{"formula": "Ta₃Sb(PO₄)₆", "sg": "R3", "xc": "DFT (r2SCAN)", "rate of change of the band gap with pressure [meV/GPa]": -10.0, "calculated derivative of the band gap with respect to ln V [eV]": 0.55, "calculated V(∂Eg^dir/∂V) [eV]": 0.50, "bulk modulus of elasticity [GPa]": 55.0}
{"formula": "BaGdAgSe₂S", "sg": "Cmcm", "xc": "r²SCAN+rVV10", "electron effective mass for density of states calculations [m_e]": 0.72, "effective density of states in the conduction band at 300 K [cm^-3]": 1.5e+19, "energy offset of the next same-spin conduction band [eV]": 0.30, "hole effective mass mh* [m_e]": 0.75, "valence band DOS mass [m_e]": 0.78, "effective valence band density of states (300 K) [cm^-3]": 1.7e+19}